Calculated properties

* YHfRh (Imma): r2SCAN unscreened plasma energy of free electrons 3.53 eV, least unscreened plasma energy over polarisations 3.31 eV, lowest plasmon 14.12 eV, sunlight absorbed by an opaque piece 44 %, daylight through a 10 nm film 24 %, width of hyperbolic range 0.00 eV